| formula | space group | method | remark | mixing energy relative to Pt4GeSi3 and Pd4GeSi3 in the Pm structure [meV per atom] |
|---|---|---|---|---|
| PdPt3GeSi3 | Pm, monoclinic | LDA | doubtful: it includes the strain energy of another functional's geometry | -14.98 |